Computed values

DFT-r2SCAN gives BaLa2O4 (Fd-3m) a r2SCAN-BTE κl ∥ a at 300 K of 7.05 W/mK, a κ_lat,b (300 K, BTE, r2SCAN) of 7.05 W/mK, a κL along c at 300 K (r2SCAN-BTE) of 7.05 W/mK, a phonon mean free path at 50% cumulative lattice thermal conductivity at 300 K (BTE, r2SCAN) of 102.1 nm, an isotropic average of the lattice thermal conductivity tensor at 300 K without isotopic disorder (phonon Boltzmann equation, r2SCAN meta-GGA) of 7.07 W/mK and a fractional four-phonon contribution to the inverse lifetime of heat-carrying phonons at 300 K from Boltzmann transport theory at the r2SCAN level of 3.8 %.
DFT-r2SCAN predicts that the CuAu-I-type MnPd (212) surface has an E_vac − EF of 4.22 eV.
AMSET without the carriers' screening of phonons (r2SCAN's bands fitted to HSE06's, with spin-orbit coupling) predicts that Lu2UO6 (Immm) has an n-type carrier mobility at 900 K computed with AMSET of 1 cm² V⁻¹ s⁻¹, a (S²σ)_max (n-type, T = 900 K, AMSET) of 2.6 μW/(cm K²), a Seebeck coefficient calculated with AMSET at 900 K and an electron concentration of 10¹⁹ cm⁻³ of -593 uV/K, a maximum n-type thermoelectric figure of merit at 900 K for an assumed κL of 0.22, an electron mobility μe at 900 K along the second-highest-mobility axis (AMSET) of 0.0 cm² V⁻¹ s⁻¹ and an electron POP scattering rate at 900 K (undoped crystal) of 728.1 per ps.
DFT-r2SCAN predicts that Zr2Ni3 (Cmcm) has a formation enthalpy of -0.35 eV per atom.
HSE06 with spin-orbit coupling where it matters, at 300 K gives LaAsO3 (P21/m) (carriers: holes) a HSE06 hole DOS mass of 3.11 mₑ.
DFT-r2SCAN gives the BiInTe2 (10-14) surface (R-3m) a surface formation energy of 0.23 J/m².
Meep, on r2SCAN predicts that Fe5GeB2 (I4/mcm) has a polarization extinction ratio (PER) of the wire grid at 248 nm of 31.2 dB and a transmission of the wire grid at 248 nm of 44 %.
r2SCAN+rVV10 predicts that antiperovskite La3SnC has a shear modulus of 45 GPa and a Young's modulus (Y) of 110 GPa.